Simulation summary

Task: estimate the LDA result for rhombohedral Sb (R-3m) (-1% biaxial strain in the (0001) plane).
Answer: E_strained − E_unstrained 2.087 meV per atom and mean in-plane stress (negative in compression) -0.928 GPa

Q: What does MACE-MPA-0 (machine-learned potential) give for LuGaAl₂O₆ (R3, #146)?
A: The B0 is 182 GPa.